DFT results

- Ti4Ru3Zn (space group Pmmm): r²SCAN Ti 3d orbital occupancy per atom 2.9, centroid of the occupied Ti 3d PDOS (EF = 0) -2.37 eV, Ru 4d orbital occupancy per atom 7.4, centroid of the occupied Ru 4d PDOS (EF = 0) -2.98 eV, Zn 3d orbital occupancy per atom 9.9, centroid of the occupied Zn 3d PDOS (EF = 0) -7.46 eV
- InGaAl2Cl8 (space group P-3m1): r2SCAN+rVV10 In 5s orbital occupancy per atom 2.0, centre of gravity of the occupied In 5s states with respect to the top of the valence band -1.39 eV, In 5p orbital occupancy per atom 0.6, Ga 4s orbital occupancy per atom 1.9, centre of gravity of the occupied Ga 4s states with respect to the top of the valence band -2.60 eV, Ga 4p orbital occupancy per atom 0.7